Calculated properties

Within vdW-DF-cx, MnCrAl<sub>2</sub>O<sub>4</sub>Cl<sub>4</sub> in Fmm2, #42 is found to have a net moment of 0.58 μB/atom.
A (0001) film of TaGe2 (about 9 Å thick, with V for the outermost Ta) was studied in DFT (PBEsol), where its net moment equals 0.29 μB/atom.
A (001)-oriented slab of GdN (gadolinium nitride) (about 12 Å thick) was studied in DFT (LDA), where its net moment equals 3.50 μB/atom.
Within DFT (PBEsol), a (100) slab of LaAgCoGe<sub>2</sub> (lanthanum silver cobalt germanide) in I-4m2, #119 (8.4 Å film) is found to have a net moment of 0.16 μB/atom.
Within DFT (PBE), a (010) slab of FeNiB<sub>2</sub> (iron nickel boride) in Amm2, #38 (4.4 Å film) is found to have a net moment of 0.44 μB/atom.
A (111) slab of Co (cobalt) in Fm-3m, #225 (16.1 Å film) was studied in DFT (PBEsol), where its net moment equals 1.64 μB/atom.
A (110) slab of NbVO<sub>4</sub> (niobium vanadium oxide) in I4<sub>1</sub>md, #109 (9.4 Å film) was studied in hybrid DFT (HSE06), where its net moment equals 0.33 μB/atom.
Within PBEsol+U, ZnCdNi<sub>4</sub>O<sub>8</sub> (zinc cadmium nickel oxide) in F-43m, #216 is found to have a net moment of 0.29 μB/atom.
Within DFT (PBE), a (111) slab of L12 Pt<sub>3</sub>Mn in Pm-3m, #221 (4.5 Å film) is found to have a net moment of 1.14 μB/atom.
TiRuO<sub>4</sub> (titanium ruthenium oxide) in Cmmm, #65 was studied in DFT (PBE), where its net moment equals 0.22 μB/atom.
A (111) slab of L12-ordered Fe<sub>3</sub>Pt (8.5 Å film) was studied in DFT (PBE) (remark: doubtful), where its net moment equals 2.20 μB/atom.
Within LDA+U, a 2D slab of CrOCl (chromium(III) oxychloride) in Pmmn, #59 (2 layers) is found to have a net moment of 1.00 μB/atom.
CoCu<sub>3</sub> intermetallic in Pmmm, #47 was studied in DFT (PBEsol), where its net moment equals 0.38 μB/atom.
Within DFT (PBE), CuRu3 in Pm-3m is found to have a net moment of 0.39 μB/atom.
Within DFT (PBE), MnNi<sub>2</sub>Ge<sub>2</sub> (manganese nickel germanide) in Cmcm, #63 is found to have a net moment of 0.74 μB/atom.
NbMo<sub>3</sub>Co<sub>8</sub> intermetallic in P-4m2, #115 was studied in DFT (r2SCAN), where its net moment equals 1.30 μB/atom.
Within hybrid DFT (HSE06), TiVNb<sub>2</sub>O<sub>8</sub> (titanium vanadium niobium oxide) in Immm, #71 is found to have a net moment of 0.24 μB/atom.
Within RPBE, a (110) slab of RhCo<sub>4</sub> intermetallic in I4/m, #87 (4.0 Å film) is found to have a net moment of 1.67 μB/atom.
Within DFT (r2SCAN), a sheet of V2ClF2Br3 is found to have a net moment of 0.50 μB/atom.
GdAlO3 in R-3c was studied in DFT (PBE), where its net moment equals 1.40 μB/atom.
Within r²SCAN+rVV10, AgCoGaO<sub>3</sub> (silver cobalt gallium oxide) in Pmn2<sub>1</sub>, #31 is found to have a net moment of 0.51 μB/atom.
Within DFT (PBEsol), a (110) slab of NiCu intermetallic in Pm-3m, #221 (9.8 Å film) is found to have a net moment of 0.13 μB/atom.
A (110)-oriented slab of MnGa intermetallic (about 9 Å thick ({100} on the underlying cubic axes), with Sn for the outermost Ga) was studied in revPBE, where its net moment equals 1.26 μB/atom.
Fe<sub>3</sub>Ni<sub>2</sub> intermetallic in I4/mmm, #139 was studied in DFT (PBEsol), where its net moment equals 1.78 μB/atom. Measurements on Fe0.6Ni0.4 (alloy, Fm-3m) find a saturation moment per atom of 1.82 μB.